Computed values

Q: What does SOGGA give for Mn<sub>2</sub>Fe<sub>2</sub>Co (space group Fmmm)?
A: The D(E) averaged from about 0.2 eV below to about 0.2 eV above E<sub>F</sub> is 1.506 states/eV per atom, the spin polarization around the Fermi energy is 21.23 % and the maximum local spin moment is 1.964 μ_B.